phosphorus substituted for germanium on the film side of the interface between amorphous Ti$_{0.50}$(Si,Ge)0.50 and the Si$_{0.5}$Ge$_{0.5}$ substrate (sample 24, site 1, surrounded by 4 Ti and 2 Ge) was studied in r2SCAN (VASP, relaxed), where its segregation energy from the bulk equals -1.43 eV, its shift of the electron barrier equals -0.0101 eV and its volume added by the dopant equals -0.660 Å³.
substitutional S at the Ge site with 5 Ti and 1 Ge neighbours (site 1) on the amorphous side of the a-Ti$_{0.50}$(Si,Ge)0.50/Si$_{0.5}$Ge$_{0.5}$ interface (wide sample 3) was studied in r2SCAN (VASP, unrelaxed), where its segregation energy from the bulk equals -2.93 eV and its shift of the electron barrier equals -0.0127 eV.